crystal, space group, system, theory, remark, result
C18H8O4, P2_1/c, -, r2SCAN+D3(BJ), -, electron band mass 1.71 m₀
CoCu5, P2/m, -, PBEsol+DMFT, -, maximum long-time d-shell magnetic moment in the paramagnetic phase 0.975 μB; maximum instantaneous local moment of a d shell 1.603 μB; quasiparticle mass renormalization 2.400
CuInC4N4, P-43m, -, r2SCAN, -, electron band mass 2.11 m₀
RuCu5, Cmmm, at 5 GPa, r2SCAN, -, bulk modulus K 209 GPa
zinc blende CaAs, -, -, MS-PBEl, -, electronic DOS in a window of about ±0.2 eV centered on the Fermi energy 3.778 states/eV per atom; mean carrier speed at the Fermi energy 0.798 10⁵ m/s; energy per atom referenced to the P-62m structure 898.0 meV atom⁻¹
CaCoNiGa2, P42/mmc, -, PBEsol, -, mean atomic volume 16.1 Å³/atom
TaAg3Al2, P6_3/mmc, -, HSE06, -, electronic DOS in a window of about ±0.4 eV centered on the Fermi energy 0.329 states/eV per atom
C18H14N2S4, P21/c, "+1% biaxial strain in the (100) plane, other dimensions held", DD-r2SCANH, -, theoretical band-gap energy 3.95 eV
In2Br3I3, P-6, at 3 GPa, LDA, -, theoretical Eg (direct) 1.028 eV
La2NiGaO6, C2/m, spins alternating (001) planes, PBEsol, doubtful: the gap is so narrow that the bands may be crossed or inverted, theoretical band-gap energy 0.09 eV
Mn2CrSnS6, R3, -, HSE06, doubtful: it includes the strain energy of another functional's geometry, E_form -0.74 eV per atom
CaMgZn2Se4, Imm2, -, PBEsol, -, electron band mass 0.16 m₀
HfAlGe, Cmcm, -, LDA (VWN), -, electronic DOS in a window of about ±0.2 eV centered on the Fermi energy 0.432 states/eV per atom
W3MoCu2Al10, P4/mmm, -, PBEsol, -, mean atomic volume 14.4 Å³/atom
SrFe7O12, Im-3, -, PBEsol, -, volumetric mass density 6.119 g/cm³; average distance from each atom to its closest neighbor 1.907 angstrom; a-axis lattice constant 7.139 angstrom; average distance from the Fe site to its first coordination shell 1.890 angstrom
V6MnCo, Cmmm, at 7.5 GPa, HSE06, -, theoretical band-gap energy 0.00 eV